Computed values

[r2SCAN] Ru4Ir5 in I4/mmm: near-Fermi-level density of states (DOS, window half-width ≈ 0.4 eV) = 0.895 states/eV per atom
[r2SCAN+rVV10] MnFeAl2 in Fm-3m: near-Fermi-level density of states (DOS, window half-width ≈ 0.4 eV) = 0.688 states/eV per atom, DOS spin polarization near EF = -53.47 %, max. atomic spin moment ms = 3.400 μ_B
[r2SCAN] HfZrCTe in P-3m1, neutral Hf-on-Zr antisite defect, supercell size: 32 atoms: near-Fermi-level density of states (DOS, window half-width ≈ 0.4 eV) = 0.248 states/eV per atom
[r2SCAN+D3(BJ)] HfNbPtS6 in P3m1, neutral S vacancy (site 3 of 6), supercell size: 36 atoms: near-Fermi-level density of states (DOS, window half-width ≈ 0.4 eV) = 0.182 states/eV per atom
[PBEsol] Sc3Ir2Ga3 in P31m, substitutional La on the Sc site, 1/9 substitution (remark: doubtful: it relaxed to a cell whose proportions differ from the given one's by over 8%): near-Fermi-level density of states (DOS, window half-width ≈ 0.4 eV) = 0.613 states/eV per atom
[rev-vdW-DF2] TaNbMoAl9 in Fmm2: near-Fermi-level density of states (DOS, window half-width ≈ 0.4 eV) = 0.324 states/eV per atom
[r2SCAN] Co2PtCu5 in Cmmm: near-Fermi-level density of states (DOS, window half-width ≈ 0.4 eV) = 0.549 states/eV per atom, DOS spin polarization near EF = -48.38 %, max. atomic spin moment ms = 2.030 μ_B
[PBEsol] MgCrF6 in R-3, substitutional In on the Cr site, 1/4 substitution: near-Fermi-level density of states (DOS, window half-width ≈ 0.4 eV) = 0.378 states/eV per atom, DOS spin polarization near EF = 100 %, net μ_spin per cell = 5 μ_B, max. atomic spin moment ms = 1.428 μ_B
[HSE06] FeB in Cmcm, Ag substituting for Fe, 1 in 12: near-Fermi-level density of states (DOS, window half-width ≈ 0.4 eV) = 0.205 states/eV per atom, DOS spin polarization near EF = -26.11 %, net μ_spin per cell = 31.82 μ_B, max. atomic spin moment ms = 3.109 μ_B
[r2SCAN] MgPt6Pd in Fm-3m, neutral Pt vacancy, supercell size: 32 atoms: near-Fermi-level density of states (DOS, window half-width ≈ 0.4 eV) = 0.969 states/eV per atom
[r2SCAN] NbRhAs2 in Pnma: near-Fermi-level density of states (DOS, window half-width ≈ 0.4 eV) = 0.465 states/eV per atom
[r2SCAN] Ca2TaPt3Ge4 in P-4m2, neutral Pt vacancy (8-fold site), supercell size: 30 atoms: near-Fermi-level density of states (DOS, window half-width ≈ 0.4 eV) = 0.410 states/eV per atom
[HISS] Ti3Ge in I4/mmm, Bi substituting for Ge, 1 in 9: near-Fermi-level density of states (DOS, window half-width ≈ 0.4 eV) = 0.597 states/eV per atom
[vdW-DF-cx] HfTiIr4Zn2 in P4/mmm, neutral Hf vacancy, 32-atom cell: near-Fermi-level density of states (DOS, window half-width ≈ 0.4 eV) = 0.333 states/eV per atom
[PBEsol] Hf3Ge2 in P4/mbm, substitutional Rh on the Ge site, 1/12 substitution: near-Fermi-level density of states (DOS, window half-width ≈ 0.4 eV) = 0.704 states/eV per atom
[HSE06] CaBSi in P-6m2, C substituting for B, 8.33% C: near-Fermi-level density of states (DOS, window half-width ≈ 0.4 eV) = 0.251 states/eV per atom
[LDA] TiAu2 in I4/mmm: near-Fermi-level density of states (DOS, window half-width ≈ 0.4 eV) = 0.758 states/eV per atom, max. atomic spin moment ms = 0.000 μ_B
[r2SCAN] Ta3TiV6Cu2 in R3m: near-Fermi-level density of states (DOS, window half-width ≈ 0.4 eV) = 1.102 states/eV per atom, alloy formation enthalpy from the R-3m parent compounds Ti2V3Cu and Ta2V3Cu = 2.563 meV per atom
[HSE06] Ca2Pd4ZnGe3 in P-4m2, In substituting for Pd (site 1 of 3), 1 in 16: near-Fermi-level density of states (DOS, window half-width ≈ 0.4 eV) = 0.376 states/eV per atom
[PBEsol] Co8Si3Ge in Pm: near-Fermi-level density of states (DOS, window half-width ≈ 0.4 eV) = 1.034 states/eV per atom, DOS spin polarization near EF = -5.55 %, max. atomic spin moment ms = 0.342 μ_B, alloy formation enthalpy from the Pnma parent compounds Co2Si and Co2Ge = 5.333 meV per atom
[rev-vdW-DF2] TaMo3Se6Te2 in P1, substitutional I on the Te site (next to 1 Mo and 2 Ta), 1/4 substitution: near-Fermi-level density of states (DOS, window half-width ≈ 0.4 eV) = 0.235 states/eV per atom
[PBEsol] CaTi2O4 in Cmcm, substitutional Pt on the Ca site, 1/6 substitution: near-Fermi-level density of states (DOS, window half-width ≈ 0.4 eV) = 0.393 states/eV per atom
[HSE06] L21 TiCu2Al, substitutional Nb on the Cu site, 1/16 substitution: near-Fermi-level density of states (DOS, window half-width ≈ 0.4 eV) = 0.325 states/eV per atom
[r2SCAN] VIr3 in Pm-3m, Pd substituting for V, 1 in 8: near-Fermi-level density of states (DOS, window half-width ≈ 0.4 eV) = 0.682 states/eV per atom
[HSE12s] Hf15PdN16 in Fmm2: near-Fermi-level density of states (DOS, window half-width ≈ 0.4 eV) = 0.235 states/eV per atom
[r2SCAN+rVV10] Nb2V2C3 in C2/m, substitutional Cr on the vanadium site, 10% Cr-doped: near-Fermi-level density of states (DOS, window half-width ≈ 0.4 eV) = 0.481 states/eV per atom
[GFN1-xTB (tight binding)] NbMo2SSe5 in Cm: near-Fermi-level density of states (DOS, window half-width ≈ 0.4 eV) = 0.617 states/eV per atom
[r2SCAN+rVV10] PdZn3 in C2/m: near-Fermi-level density of states (DOS, window half-width ≈ 0.4 eV) = 0.269 states/eV per atom
[HSE06] MgNbGa2 in P4/mmm, Al substituting for Mg, 1 in 8: near-Fermi-level density of states (DOS, window half-width ≈ 0.4 eV) = 0.403 states/eV per atom
[r2SCAN] Ta9Ni2S6 in P-62m: near-Fermi-level density of states (DOS, window half-width ≈ 0.4 eV) = 0.420 states/eV per atom
[r2SCAN] Sr2Ir4SnSb3 in C222: near-Fermi-level density of states (DOS, window half-width ≈ 0.4 eV) = 0.514 states/eV per atom
[OFR2] RuPt in R-3m, neutral Pt vacancy, supercell size: 32 atoms: near-Fermi-level density of states (DOS, window half-width ≈ 0.4 eV) = 1.285 states/eV per atom